{"formula": "reaction Ru(EtCp)* + O* → Ru(cyclo[C(CH2CH2)CHCHCHCH])* + OH* on Ru(10-11)", "xc": "rev-vdW-DF2", "C-H distance in the transition state (breaking bond) [Å]": 1.49, "H-O distance in the transition state (forming bond) [Å]": 1.20, "magnitude of the transition state's imaginary frequency (rigid slab) [cm-1]": 1299, "net Bader charge on the adsorbate in the transition state [e]": -0.69, "zero-point correction to the forward barrier [eV]": -0.14}